First-principles data

Formula	Case	Theory	Remark	¹⁷O quadrupole coupling constant (C_Q) [MHz]	Asymmetry parameter η of the electric field gradient tensor
amorphous InGaZnO4 of low density (4.75 g/cm³)	O atom (bonded to 1 In and 2 Ga at 1.86 to 2.23 Å), defect-free, quenched sample 5	r²SCAN	such values missed their lab check; a learned potential made the glass	4.80	0.48